Simulation summary

## CoTaSi (P2_1/m)
DFT (r2SCAN) results
nearest-neighbour bond length d(Co–Si): 2.28 angstrom
nearest-neighbour bond length d(Ta–Si): 2.54 angstrom

## AuBiSe (P3m1)
r2SCAN+rVV10 results
L* value: 90
CIELAB red-green coordinate a*: -1
b* (CIELAB color): 1
CIELAB chroma C*: 2

## Au6ZrSc (Pmm2)
DFT (r2SCAN) results
remark: metallic, and in good metals electrons carry most of the heat
ratio of bulk to shear moduli (K/G): 3.20
P-wave velocity VP: 3.71 km s⁻¹
shear wave velocity: 1.74 km s⁻¹
Debye velocity: 1.96 km s⁻¹
Debye characteristic temperature: 222 K
amorphous limit of the lattice thermal conductivity: 0.58 W/mK

## AuPS4 (P-1)
r2SCAN + SOC results
magnitude of the valence-band spin splitting: 0.00 meV
spin-splitting coefficient αVB: 0.00 eV Å
energy separation of the spin-split conduction bands: 0.00 meV
spin-splitting strength α in the conduction band: 0.00 eV Å

## Ra3P6O6N8 (P-3)
DFT (r2SCAN) results
energy above the hull (EAH): 0.0 meV atom⁻¹
E_coh: 5.24 eV per atom
ρ: 5.65 g/cm3
heat of formation with spin-orbit effects included: -1.755 eV per atom

## OsFeSr4O8 (Cmmm)
r2SCAN+U shifted to the HSE06 gap results
refractive index along the a axis at 589 nm: 2.39
real part of the refractive index for E ∥ b at 589 nm: 2.19
index of refraction along c at a wavelength of 589 nm: 2.27

## GaIn2Mg4 (Cmcm)
DFT (r2SCAN) results
principal component of the electric field gradient at the indium site: 2.12 ×10²¹ V/m²
In quadrupolar asymmetry parameter ηQ: 0.77
In quadrupolar coupling constant CQ (absolute value): 39.5 MHz
highest nuclear quadrupole resonance frequency of indium: 6.26 MHz
principal component of the electric field gradient at the gallium site: 8.55 ×10²¹ V/m²
Ga quadrupolar asymmetry parameter ηQ: 0.90

## FeZrScSi2 (C2/m)
DFT (r2SCAN) results
n(Sc 3d) per atom summed over filled states: 1.9
mean energy of the filled scandium 3d states measured from the Fermi level: -1.71 eV
n(Zr 4d) per atom summed over filled states: 3.2
mean energy of the filled zirconium 4d states measured from the Fermi level: -2.41 eV
n(Fe 3d) per atom summed over filled states: 6.9
mean energy of the filled iron 3d states measured from the Fermi level: -2.26 eV

## Y6C2NS3 (C2/m)
DFT (r2SCAN) results
elastic modulus c46: -8.0 GPa

## ZrDy2Tl2Se6 (C2/m)
r2SCAN+rVV10 results
density of states effective mass for electrons: 1.2 m₀
effective density of states for electrons at T = 300 K: 3.5e+19 cm⁻³
splitting between the lowest and second-lowest conduction bands: 0.18 eV
hole mass: 0.42 m₀
valence-band density-of-states effective mass: 0.50 m₀
VB effective density of states at 300 K: 8.8e+18 cm⁻³

## BaZn3Sn3 (R-3m)
DFT (r2SCAN) results
plasma frequency: 2.25 eV
rms Fermi velocity ⟨v_F²⟩^(1/2): 3.81 ×10⁵ m/s
bulk resistivity × electron mean free path: 40.5 ×10⁻¹⁶ Ω m²
minimum unscreened plasma frequency: 1.40 eV
Drude plasma energy (maximum over directions): 2.57 eV
resistivity scaling figure of merit ρλ for the best axis: 32.1 ×10⁻¹⁶ Ω m²

## LiPb2BiO4 (Pmmn)
r2SCAN+rVV10 shifted to the HSE06 gap results
refractive index along the a axis at 589 nm: 2.36
real part of the refractive index for E ∥ b at 589 nm: 2.34
index of refraction along c at a wavelength of 589 nm: 2.31

## TlNbP2O8 (C2/m)
r2SCAN shifted to the HSE06 gap results
long-wavelength index of refraction: 1.85
electronic dielectric constant: 3.41
refractive index at 589 nm: 1.90
long-wavelength Δn: 0.038
double refraction for 589 nm light: 0.045
νd: 21

## InNbS2 (P-6m2)
DFT (r2SCAN) results
principal component of the electric field gradient at the indium site: 7.73 ×10²¹ V/m²
In quadrupolar asymmetry parameter ηQ: 0.00
In quadrupolar coupling constant CQ (absolute value): 144 MHz
highest nuclear quadrupole resonance frequency of indium: 24.1 MHz
principal component of the electric field gradient at the niobium site: -3.74 ×10²¹ V/m²
Nb quadrupolar asymmetry parameter ηQ: 0.00

## Co2WAl (P4/mmm)
DFT (r2SCAN) results
density of electronic states at εF: 0.30 per eV per atom

## RhAgIO6 (P-31c)
DFT (r2SCAN) results
nearest-neighbour bond length d(I–O): 1.92 angstrom
nearest-neighbour bond length d(Rh–O): 1.99 angstrom
nearest-neighbour bond length d(Ag–O): 2.36 angstrom

## Mn5GaSe8 (F-43m)
DFT (r2SCAN) results
density of electronic states at εF: 0.32 per eV per atom

## TaSr3NaS6 (R-3c)
r2SCAN + SOC results
magnitude of the valence-band spin splitting: 0.00 meV
spin-splitting coefficient αVB: 0.00 eV Å
energy separation of the spin-split conduction bands: 0.00 meV
spin-splitting strength α in the conduction band: 0.00 eV Å

## EuGeTeO6 (P312)
DFT (r2SCAN) results
cell volume per atom: 13.4 Å³ per atom

## C22H24CuN6O10 (P-1)
r2SCAN+rVV10 results
slope of Eg versus pressure: 4.1 meV/GPa
calculated change in band gap per unit volumetric strain: -0.07 eV
calculated aV (lowest direct gap): 3.43 eV
K: 17.5 GPa

## TaCr3Na3S8 (C2/m)
DFT (r2SCAN) results
absolute value of the spin moment μS at the Ta site (SOC included): 0.34 μ_B
total spin magnetization with SOC: 0.98 μB per formula unit

## Zn2Cu2LaCa2Si4 (Immm)
DFT (r2SCAN) results
plasma frequency: 3.06 eV
rms Fermi velocity ⟨v_F²⟩^(1/2): 4.76 ×10⁵ m/s
bulk resistivity × electron mean free path: 28.7 ×10⁻¹⁶ Ω m²
minimum unscreened plasma frequency: 2.18 eV
Drude plasma energy (maximum over directions): 3.44 eV
resistivity scaling figure of merit ρλ for the best axis: 21.8 ×10⁻¹⁶ Ω m²

## SnU3Tl3S8 (R-3m)
r2SCAN+rVV10 results
absolute value of the spin moment μS at the U site (SOC included): 1.98 μ_B
total spin magnetization with SOC: 6.62 μB per formula unit

## TiPdTe4 (P2/m)
hybrid DFT (HSE06) results
calculated E_gap: 0.00 eV